Formula  Space group  System  Theory  Remark  Result
gallium nitride (GaN)  -  V$_\text{Ga}$-Si$_\text{Ga}$, charge +1, spin 3/2, about C1 symmetry, nucleus: Ga with 4 N at 1.93 to 1.94 Å, 1.94 Å from the atom with the most spin  DD-PBE0 on HSE06 geometries  a state with opposed spins is lower; the ground state is unsure  quadrupole coupling eQVzz/h of ⁶⁹Ga 10.6 MHz; net spin on the atom (in its Voronoi cell) -0.002 electrons
beta-Ga$_{2}$O$_{3}$  C2/m  O$_\text{i}$-O$_\text{i}$, charge -1, spin 1/2, about Ci symmetry, nucleus: Ga with 6 O at 1.94 to 2.11 Å, 4.26 Å from the atom with the most spin, mean of 2 alike  DD-PBE0 on HSE06 geometries  this charge is never the stable one  quadrupole coupling eQVzz/h of ⁶⁹Ga -14.2 MHz; net spin on the atom (in its Voronoi cell) 0.002 electrons
InGaZnO4  P2/m  Al on Zn's site next to a vacancy of In, Ga and Zn ordered in rows, charge -1, spin 1/2, on the In site with 6 O at a mean 2.19 Å, about Cs symmetry, nucleus: Ga with 5 O at 1.85 to 2.16 Å, 4.63 Å from the atom with the most spin, mean of 2 alike  hybrid DFT (HSE06)  -  quadrupole coupling eQVzz/h of ⁶⁹Ga -16.4 MHz; field-gradient asymmetry η 0.79; net spin on the atom (in its Voronoi cell) 0.000 electrons